formula  theory  remark  result
Σ3 (110) twist grain boundary in Cu with C at interstitial site 2  LDA (SIESTA, on a learned potential's structure, basis: double-ζ polarised, mesh ang: 28, transmission mesh ang: 130)  -  specific resistance 0.498 fΩ m²
Σ13(320) Mo grain boundary with C substituted at the loose site and S at the tight site  LDA (SIESTA, on a learned potential's structure, single-ζ)  -  specific resistance 0.965 fΩ m²
Σ5(100) twist grain boundary in Co with F at interstitial site 3, substitutional C at the open site and substitutional B at the compressed site  r2SCAN  -  ΔE_seg per defect -1.20 eV; grain boundary excess volume 0.944 angstrom
P for Si in the film (site 3, with 3 Y and 3 Si as neighbours) at a contact of amorphous Y0.33Si0.67 on Si, sample 4  r2SCAN (our DFT code, on VASP's structure)  -  segregation energy relative to the bulk -1.13 eV; change in electron Schottky barrier height 0.073 eV
P for Si in plane 5 (site 1, with 4 Si as neighbours) at a contact of amorphous Hf0.50Si0.50 on Si, sample 2  a tunnelling model on HSE06 + SOC  -  decimal logarithm of the specific contact resistivity in ohm cm² -9.49
gallium diffusion via Si⁰-Si³⁺-O in the rough Si(001)/SiO2 interface model (entry 2, d(Si-Si) = 2.27 Å, ∠Si-O-Si = 124°) with a net charge of +1  HSE06 (VASP, on relaxed structures, arrangements: 3, test path: True)  -  Em 4.09 eV
O on Ru(0001) under +0.8% strain  the mean of r2SCAN and BEEF-vdW  -  ΔE_ads(O, θ = 1/4 ML) -2.91 eV; surface–subsurface layer swap energy with adsorbed O 0.00 eV atom⁻¹
B substituting for Si in atomic plane 3 of the interface between amorphous Ti0.33(Si,Ge)0.67 and Si0.5Ge0.5 (site 2, coordinated by 2 Ge and 2 Si, sample 1)  HSE06 + SOC  -  segregation energy relative to the bulk -0.04 eV; change in electron Schottky barrier height 0.695 eV
insertion of B(OH) into the H3C–SiH3 bond  CCSD(T) (Psi4, basis: cc-pV(T+d)Z)  -  singlet-triplet energy gap ΔEST of the attacker 294.69 kJ/mol
Σ13(510) CSL boundary in W with solute P placed interstitially at site no. 3  PET-MAD (a learned potential, grain ang: 18, relaxed ang: 12)  -  ΔE_seg per defect -2.05 eV; grain boundary energy per unit area 0.92 J/m^2; grain boundary excess volume 0.757 angstrom
insertion of SiHF into the H3Si–SnH3 bond  CCSD(T) at the basis limit  -  insertion activation energy ΔE‡ 12.76 kJ/mol; ΔrE -180.60 kJ/mol
H3Si–Br bond activation via SiH(OH) insertion  HSE06 (PySCF)  -  ΔrE -194.94 kJ/mol
+7% strained Cu/Cu/Co(0001) slab with adsorbed O atoms  the mean of r2SCAN and BEEF-vdW  -  ΔE_ads(O, θ = 1/4 ML) -1.80 eV; oxygen adsorption energy for the coverage step from 1/4 to 1/2 ML -0.6 eV; energy of adsorption of additional oxygen from 1/2 up to 1 monolayer coverage 0.86 eV; surface–subsurface layer swap energy with adsorbed O 0.00 eV atom⁻¹
O on Pd(111) exposed to 1 L O2 at 450 K  kinetic Monte Carlo on the mean of r2SCAN and BEEF-vdW  -  oxygen surface coverage 0.01 ML
chemisorbed oxygen on W(110)  the mean of r2SCAN and BEEF-vdW  -  ΔE_ads(O, θ = 1/4 ML) -4.15 eV; oxygen adsorption energy for the coverage step from 1/4 to 1/2 ML -4.08 eV; energy of adsorption of additional oxygen from 1/2 up to 1 monolayer coverage -3.57 eV; ΔΦ at 1/4 ML -0.03 eV; O–surface stretching frequency at 1/4 ML 506 1/cm; surface–subsurface layer swap energy with adsorbed O 0.00 eV atom⁻¹
O–Si(IV)–O hop of antimony around site 60 (∠Si–O–Si = 131° and 129°) in model C of amorphous SiO2  HSE06 (VASP, on relaxed structures, force limit: 0.02)  -  Em 1.87 eV
the reaction of HF and H2O with F(H3SiO)2Si-OH  ωB97M-V (Psi4)  -  energy barrier -0.073 eV
O* on the Ag(111)-supported Os monolayer with -3% applied strain  RPA (GPAW, k points: 12)  -  ΔE_ads(O, θ = 1/4 ML) -3.36 eV
O/Tc/Cu/Tc(0001)  r2SCAN (VASP, four layers)  -  ΔE_ads(O, θ = 1/4 ML) -4.00 eV; ΔΦ at 1/4 ML -0.09 eV
As for Si in plane 3 (site 1, with 2 Ge and 2 Si as neighbours) at a contact of amorphous Ti0.50(Si,Ge)0.50 on Si0.5Ge0.5, sample 6  r2SCAN  -  ΔV (doped − undoped) 1.71 Å3; energy remaining after the dopant is removed 0.0017 eV; residual volume change after dopant removal (absolute value) 0.18 Å3
O on Pt(111) exposed to 30 L O2 at 400 K  the mean of r2SCAN and BEEF-vdW  a saddle wasn't confirmed  differential O adsorption energy at the final coverage -1.08 eV; average adsorption energy E_ads per oxygen adatom -1.08 eV
B-for-Si substitution at plane 3, site 2 (4-fold coordinated by Si) in a-Ti0.50Si0.50-on-Si contact sample 22  HSE06 (our DFT code, unrelaxed)  -  segregation energy relative to the bulk -0.57 eV; change in electron Schottky barrier height 0.820 eV
Mo Σ9(114) GB + O_i (site 1) + C_i (site 3)  r2SCAN (VASP, on a learned potential's structure, coarse mesh)  -  ΔE_seg per defect -1.88 eV; grain boundary energy per unit area -0.72 J/m^2
O on Ni(111) under -4.5% strain  the mean of r2SCAN and BEEF-vdW  -  ΔE_ads(O, θ = 1/4 ML) -2.14 eV; oxygen adsorption energy for the coverage step from 1/4 to 1/2 ML -0.81 eV; energy of adsorption of additional oxygen from 1/2 up to 1 monolayer coverage 0.94 eV; ΔΦ at 1/4 ML 0.98 eV; surface–subsurface layer swap energy with adsorbed O 0.00 eV atom⁻¹
O on Rh(111) exposed to 270 L O2 at 665 K  kinetic Monte Carlo on r2SCAN (VASP)  -  oxygen surface coverage 0.53 ML
Si hopping along Si⁴⁺-S(for O)-Si⁴⁺ in amorphous SiO2, model A (across 9: Si-O-Si 128°) at -3.9% strain with charge +1  HSE06  -  hop reaction energy (EFS − EIS) 0.380 eV
Si jump along O-Si⁴⁺-O around site 19 (Si-O-Si bond angles of 144° and 155°) in Si(001)/SiO2 interface model A strained by +0.7%  HSE06  -  E_f (relative to the atom in c-Si) 2.84 eV; hop reaction energy (EFS − EIS) 1.18 eV; Em 1.96 eV
Σ3(112) grain boundary in Ir with Si at interstitial site 1  r2SCAN  -  grain boundary excess volume 0.842 angstrom; specific resistance 0.642 fΩ m²
O2 on Mo(110) with 3/8 ML of preadsorbed O away from the pair  BEEF-vdW (VASP)  -  O2 dissociation activation energy Ea 0.00 eV; O2 adsorption energy (dissociative) -6.61 eV; work function of the surface before the arrival of O2 5.37 eV
Sn for Si in plane 4 (site 1, with 4 Si as neighbours) at a contact of amorphous Zr0.50Si0.50 on Si, sample 2  r2SCAN (our DFT code, on VASP's structure, k points: 4, spin orbit: False)  -  segregation energy relative to the bulk 0.1 eV; change in electron Schottky barrier height -0.023 eV
Σ11(113) cobalt boundary with its compressed lattice site occupied by S solute  r2SCAN (VASP, cutoff ev: 450, mesh ang: 32)  -  ΔE_seg per defect -0.35 eV
Sb for Si in the film (site 1, with 2 Ti and 4 Si as neighbours) at a contact of amorphous Ti0.50Si0.50 on Si, sample 6  r2SCAN  -  ΔV (doped − undoped) 9.65 Å3; energy remaining after the dopant is removed 0.00099 eV; residual volume change after dopant removal (absolute value) 0.089 Å3